Simulation summary

transition-state theory on r²SCAN+rVV10 run on a-SiCN:H (39 at.% H, Si36N22C28H54), reaction Si-N + HF → Si-F + H-N of one molecule with one Si-N bond, at one 1.72 Å bond picked as typical, with the attacked Si bonded to 3 N and 1 C, and the leaving N to 1 H and 2 Si at angles of 118° and 128° to the bond (remark: not checked against measurements; the glass is a bond-switching model; other bonds change too; the highest of 3 saddles; rough, as the saddle's unstable mode wasn't resolved; a higher saddle may lie on the way; no tunnelling or back reaction) finished: log10 of the prefactor in s⁻¹ (including the zero-point term, 25 °C) = 10.3, log10 of the rate constant in s⁻¹ (once the molecule is beside the bond, 400 °C) = 3.1, log10 of the rate per bond in s⁻¹ (in equilibrium with the gas at 1 bar, 400 °C) = -0.6, log10 of the prefactor in s⁻¹ (including the zero-point term, 400 °C) = 10.7, log10 of the rate constant in s⁻¹ (once the molecule is beside the bond, 900 °C) = 6.4, log10 of the rate per bond in s⁻¹ (in equilibrium with the gas at 1 bar, 900 °C) = 1.7
transition-state theory on r²SCAN+rVV10 run on Si27C18O45H54 supercell representing low-k OSG (SiCOH) with 2 terminal methyls per 3 Si, reaction Si-CH3 + HBr → Si-Br + CH4 of one molecule with one Si-CH3 bond, at one 1.85 Å bond picked as typical, with the attacked Si bonded to 3 O and 1 C, and the leaving C to 3 H and 1 Si at angles of 108°, 112° and 113° to the bond (remark: not checked against measurements; the glass is a bond-switching model; a higher saddle may lie on the way; no tunnelling or back reaction) finished: log10 of the prefactor in s⁻¹ (including the zero-point term, 900 °C) = 12.4